Rb₂Y₂USe₆ in C2/m
functional: HSE06 hybrid DFT
calculated direct gap Eg^dir: 2.71 eV